DFT results

Compound; Space group; Method; Alloy formation enthalpy from the P63mc parent compounds AlN and InN [meV/atom]
AlIn₃N₄; P6₃mc; PBEsol; 22.91